Q: What does DD-PBE0 on HSE06 geometries give for a vanadium dopant on a Ge site in rutile GeO2 (space group P42/mnm, tetragonal) (charge -1, spin 1, about D2h symmetry, nucleus: O with 2 Ge at 1.84 to 1.85 Å and 1 V at 1.97 Å, 1.97 Å from the atom with the most spin, mean of 4 alike) (remark: the sign means little, as η is near 1)?
A: The ¹⁷O NQCC is -6.27 MHz.

Q: What does DD-PBE0 on HSE06 geometries give for the Mg-Cu pair (Mg_Al–Cu_i) in α-Al2O3 (charge +1, spin 1/2, about C1 symmetry, nucleus: O with 3 Al at 1.87 to 2.08 Å, 1 Cu at 1.94 Å and 1 Mg at 2.08 Å, 1.94 Å from the atom with the most spin) (remark: the sign means little, as η is near 1)?
A: The ¹⁷O NQCC is -1.93 MHz.

Task: estimate the r2SCAN on HSE06 geometries result for the Sc-Ta pair (ScZr–TaZr) in m-ZrO2 (charge +1, spin 1/2, about C1 symmetry, nucleus: O with 3 Zr at 2.05 to 2.20 Å, 2.71 Å from the atom with the most spin).
Answer: ¹⁷O NQCC -1.66 MHz and site spin magnetisation (Voronoi-cell integration) 0.071 electrons

Task: estimate the r2SCAN on HSE06 geometries result for the W-Y pair (WHf–YHf) in monoclinic HfO2 (charge -1, spin 1, about C1 symmetry, nucleus: O with 2 Hf at 2.04 to 2.10 Å and 1 W at 2.07 Å, 2.07 Å from the atom with the most spin).
Answer: ¹⁷O NQCC -2.79 MHz and site spin magnetisation (Voronoi-cell integration) 0.084 electrons

Task: estimate the r2SCAN on HSE06 geometries result for the Li-Ti pair (LiMg–TiMg) in B1 MgO (charge 0, spin 1/2, about Cs symmetry, nucleus: O with 5 Mg at 2.11 to 2.13 Å and 1 Ti at 2.13 Å, 2.13 Å from the atom with the most spin).
Answer: ¹⁷O NQCC -0.69 MHz and site spin magnetisation (Voronoi-cell integration) 0.027 electrons

Q: What does r2SCAN on HSE06 geometries give for the Li-H pair (Li_Ga–H_i) in beta-Ga2O3 (charge 0, spin 1/2, on the Ga site with 4 O at a mean 1.84 Å, about C1 symmetry, nucleus: O with 2 Ga at 1.89 to 2.00 Å and 1 Li at 1.90 Å, with the most spin)?
A: The ¹⁷O NQCC is -10.7 MHz and the site spin magnetisation (Voronoi-cell integration) is 0.740 electrons.

Task: estimate the r2SCAN on HSE06 geometries result for a Mo dopant on a Ti site (MoTi) in antiferrodistortive SrTiO3 (charge +1, spin 1/2, about C1 symmetry, nucleus: O with 1 Ti at 1.91 Å, 1 Mo at 2.02 Å and 2 Sr at 2.71 to 2.74 Å, 2.02 Å from the atom with the most spin) (remark: some of the distortion may be the host's own).
Answer: ¹⁷O NQCC -1.50 MHz and site spin magnetisation (Voronoi-cell integration) 0.032 electrons

Q: What does r2SCAN on HSE06 geometries give for the Ta-vacancy pair (TaHf–VO) in ordered Hf0.5Zr0.5O2 (space group Pc, monoclinic) (polar orthorhombic phase, Hf and Zr in alternate (001) planes, charge -2, spin 1/2, on the O site with 1 Hf and 2 Zr at a mean 2.11 Å, about C1 symmetry, nucleus: O with 2 Zr at 2.08 to 2.20 Å, 1 Hf at 2.15 Å and 1 Ta at 2.38 Å, 2.38 Å from the atom with the most spin)?
A: The ¹⁷O NQCC is -1.39 MHz and the site spin magnetisation (Voronoi-cell integration) is 0.040 electrons.

Q: What does r2SCAN on HSE06 geometries give for Ge on Hf's site in HfSiO4 (space group I41/amd) (charge +1, spin 1/2, about C1 symmetry, nucleus: O with 1 Si at 1.64 Å and 2 Hf at 2.15 to 2.24 Å, 2.53 Å from the atom with the most spin)?
A: The ¹⁷O NQCC is 2.03 MHz and the site spin magnetisation (Voronoi-cell integration) is 0.127 electrons.

Task: estimate the r2SCAN on HSE06 geometries result for Si on Y's site in cubic Y2O3 (space group Ia-3) (charge 0, spin 1/2, on the Y site with 6 O at a mean 2.28 Å, about C1 symmetry, nucleus: O with 4 Y at 2.25 to 2.30 Å, 4.2 Å from the atom with the most spin) (remark: this charge is never the stable one).
Answer: ¹⁷O NQCC -0.89 MHz and site spin magnetisation (Voronoi-cell integration) 0.035 electrons